DFT results

transition-state theory on ωB97M-V//r2SCAN+rVV10 gives the reaction CH3(g) + H* → CH4(g) (abstraction by a radical) at a surface C atom on H-covered 4H-SiC(000-1) (0.98 nm² cell) (remark: r2SCAN+rVV10 missed its lab check on barriers) a common logarithm of the barrier-crossing frequency per free site, in s⁻¹, from the gas at 1 Torr and 1100 °C of 3.0, a common logarithm of the barrier-crossing frequency per free site, in s⁻¹, from the gas at 1 Torr and 1350 °C of 3.3 and a common logarithm of the barrier-crossing frequency per free site, in s⁻¹, from the gas at 1 Torr and 1600 °C of 3.5.
r2SCAN-D4/SMD//B3LYP-D4 gives the aqueous cleavage of the Si-N bond of Si(SiH3)(NH2)2-NHSiH3 (a cluster model of silicon-rich nitride) by H3PO4 (extra explicit waters: 3, etchant: 1 M, mechanism: associative) (remark: this method missed its lab check; the change with temperature is unreliable; probably overstates the barrier, as another protonated group would leave first; ωB97M-V's Si-N barriers are far below those from measured etch rates) a per-bond log10 TST rate (rate in s⁻¹) for 1 M etchant at T = 80 °C of 3.9 and a per-bond log10 TST rate (rate in s⁻¹) for 1 M etchant at T = 160 °C of 5.3.
LAK + Landauer transport gives interstitial O at the asymmetric 64° grain boundary (8 -9 1 12)/(3 2 -5 -18) in hcp Ru (site ranked 2 of 159 from the most stable by a learned potential, 0.8 solute atoms per nm²) (remark: the same calculation in r2SCAN missed its lab check on pure metals' clean boundaries) a solute-induced increase in specific grain boundary resistance of 0.030 fΩ m², an area-specific resistance of 0.728 fΩ m², a mean electron reflectivity seen from the (8 -9 1 12) grain of 54.9 %, a mean electron reflectivity seen from the (3 2 -5 -18) grain of 56.7 % and a Landauer–Büttiker conductance per unit area of 0.7659 ×10¹⁵ S/m².
B3LYP-D4/C-PCM predicts that the second intermediate in the aqueous cleavage of the Si-N bond of Si(NHSiH3)(OSiH3)(OH)-NHSiH3 (a cluster model of silicon oxynitride) by water (helped by H3PO4) (3 further explicit waters, etchant at 1 mol/L, associative path; at this point: adduct) has a Si-N bond distance (bond to the leaving group) of 2.068 angstrom.
r²SCAN gives crystalline Si3Ge (P-4m2) with 2.5×10²⁰ cm⁻³ of Ga impurities at 2.08% Ge-site occupancy (ordered alloy, neutral dopants in a periodic supercell, undoped r2SCAN lattice parameters, -42m site symmetry) (remark: not checked against measurements) a mean bond distance between the gallium atom and its first neighbours of 2.382 angstrom, an off-site displacement of the gallium atom of 0.00 angstrom and an average bond length of the replaced host atom before doping of 2.396 angstrom.
r2SCAN+rVV10 gives (2,4-dimethylpentadienyl)(ethylcyclopentadienyl)ruthenium adsorbed on dried amorphous SiO2, with strained, exposed Si and 1.4 free OH per nm² (intact molecule, surface coverage 0.69 nm^-2) (remark: one small patch, and a learned potential made the glass; the surface is metastable, as it has a lower form) a net Bader charge of the adsorbate of 0.14 e and a ΔE_vac on adsorption of -1.97 eV.
LC-ωPBE-D3(BJ)/SMD//B3LYP-D4 with no outer waters and a literature proton hydration energy predicts that the aqueous half-reaction [Fe(NH3)3(H2O)3]³⁺ + e⁻ ⇌ [Fe(NH3)3(H2O)3]²⁺ (remark: the same calculation in ωB97M-V/SMD missed its lab check; the method's mean absolute error on like measurements is 0.44 V) has an E° vs SHE of 1.44 V.
DD-PBE0 on HSE06 geometries gives Ge on Si's site next to a vacancy of Si in β-Si3N4 in P63/m (charge -1, spin 1/2, about C1 symmetry, nucleus: Si with 4 N at 1.69 to 1.75 Å, 1.69 Å from the atom with the most spin) an atomic spin population (Voronoi partitioning) of 0.000 electrons.
ωB97M-V/SMD//B3LYP-D4 predicts that the aqueous cleavage of the Si-O bond of Si(OH)3-OAl(OH)3⁻ (a cluster model of a silicate of Al) by water (helped by H3PO4) (extra explicit waters: 3, etchant: 1 M, mechanism: associative) (remark: this method missed its lab check; the change with temperature is unreliable; the metal has fewer neighbors than in many solids, so may react far more easily than its film; the metal may hold too few waters; forms with a further bridge, which can be much lower, were left out) has a maximum Gibbs energy rise from the reactants or any minimum to a later transition state at 80 °C of 80.3 kJ/mol, a per-bond log10 TST rate (rate in s⁻¹) for 1 M etchant at T = 80 °C of 1.0, a maximum Gibbs energy rise from the reactants or any minimum to a later transition state at 160 °C of 99.0 kJ/mol and a per-bond log10 TST rate (rate in s⁻¹) for 1 M etchant at T = 160 °C of 1.0.
r²SCAN predicts that Zn0.67Mg0.33O in the NaCl (B1) structure containing 16.7% beryllium on the metal sites (σ = 0, single SQS configuration, Zn24Mg16Be8O48) (remark: the same calculation in r2SCAN+rVV10 missed its lab check) has an energy relative to the wurtzite phase of 144.8 meV per formula unit.
r2SCAN+rVV10//rev-vdW-DF2 gives the reaction Ti(N(CH3)2)2(NH2)Cl* → Ti(N(CH3)2)2(HCl)(NH)* on N/Ti-terminated TiN(100) (remark: the same calculation in rev-vdW-DF2 missed its lab check) a forward barrier Ea,fwd, referenced to the adsorbed reactant of 2.75 eV.
r2SCAN+rVV10 predicts that an isolated slab of 8 cation layers cleaved from bulk Fm-3m fluorite CeO2 parallel to (110) (42 Å² surface cell, 2 H2O added to each of the top and bottom faces) (remark: not checked against measurements; sensitive to the arrangement of H) has a magnitude of the vacuum-level offset between the two faces of 0.01 eV and a Δ(E_vac − E_VBM) relative to the bare film (bulk VBM, mean of the two faces) of 0.26 eV.